PET-OMAD-S (machine-learned potential) predicts that cubic TiTa (space group Pm3̄m) has a total-energy difference E − E_P6̄m2 of -22.22 meV/atom.
LDA gives AlN (remark: doubtful: it includes the strain energy of another functional's geometry) a total-energy difference E − E_P6̄m2 of -509.7 meV/atom.
r2SCAN predicts that 6H-SiC (space group P63mc) (started as P63mc (form 2)) (remark: doubtful: it includes the strain energy of another functional's geometry) has a total-energy difference E − E_P6̄m2 of -2095 meV/atom.
LDA predicts that InAlN2 (space group P3m1) has a total-energy difference E − E_P6̄m2 of -260.0 meV/atom.
SCAN gives L10 TiAl (remark: doubtful: it includes the strain energy of another functional's geometry) a total-energy difference E − E_P6̄m2 of -158.5 meV/atom.
LAK predicts that orthorhombic InGaN₂ (space group Pna2₁) (remark: doubtful: it includes the strain energy of another functional's geometry) has a total-energy difference E − E_P6̄m2 of -319.7 meV/atom.